Simulation summary

When the (10-11) IrRhB₂ surface (P-6m2) is calculated with DFT-PBE, the specific surface energy is 1.84 J m⁻².

We ran DFT-PBE on the (111) surface of LaB6 (Pm-3m) and found that its specific surface energy is 1.56 J m⁻².

When the (0001) TaHg₂TlO₆ surface (R-3) (alternative termination) is calculated with r2SCAN+rVV10 (remark: may be polar), the specific surface energy is 1.34 J m⁻².

We ran r2SCAN+rVV10 on the (001) surface of CsThNi4Ge4 (P4/mmm) and found that its specific surface energy is 0.48 J m⁻².